1. tetragonal MgPdPt4Sb (space group P4/mmm): MACE-MPA-0 (machine-learned potential) formation enthalpy -0.5 eV/atom
2. Bi2Se3 (space group R-3): PBEsol formation enthalpy -0.3 eV/atom; vs measured: Bi2Se3 (R-3m): formation enthalpy = -140.2 kJ/mol (298 K)
3. orthorhombic ordered Mg0.5Zn0.5LaSn (space group Immm): optB86b-vdW (remark: doubtful: it includes the strain energy of another functional's geometry) formation enthalpy -0.6 eV/atom
4. cubic CuFe3 (space group Fm-3m): MACE-MPA-0 (machine-learned potential) formation enthalpy 0.2 eV/atom
5. tetragonal Co3Nb2NiSi4 (space group P-4m2): PET-OMat-S (machine-learned potential) formation enthalpy -0.6 eV/atom
6. monoclinic ordered Zn2SnTe1.5Se1.5 (space group C2/m): r2SCAN formation enthalpy -0.4 eV/atom
7. trigonal Ba2CaO9ScTi2 (space group P-3m1): HSE06 formation enthalpy -3.1 eV/atom
8. monoclinic C5FeSe5 (space group C2/c): rVV10 formation enthalpy 0.9 eV/atom
9. rhombohedral Fe3IrSi4 (space group R3): PBEsol formation enthalpy -0.6 eV/atom
10. orthorhombic ordered PbGeS0.5Se1.5 (space group Cmmm): r2SCAN formation enthalpy -0.3 eV/atom
11. tetragonal MoNi2Rh (space group P4/mmm): LDA (remark: doubtful: it includes the strain energy of another functional's geometry) formation enthalpy 0.0 eV/atom
12. hexagonal NaO2Ta (space group P6_3/mmc): RPA@r2SCAN (remark: doubtful: it includes the strain energy of another functional's geometry) formation enthalpy -2.4 eV/atom